Computed values

| Formula | Case | Functional | Remark | Energy of mixing from In2TeSe and Al2TeSe as such sheets [meV/atom] |
|---|---|---|---|---|
| Al5 In1 Se3 Te3 | 2D sheet | DFT-LDA | doubtful: it includes the strain energy of another functional's geometry | 5.676 |